K3MoO4 (Pmn21, no. 31) | r2SCAN+U | energy above the ground-state hull: 33 meV per atom | density ρ: 2.74 g/cm^3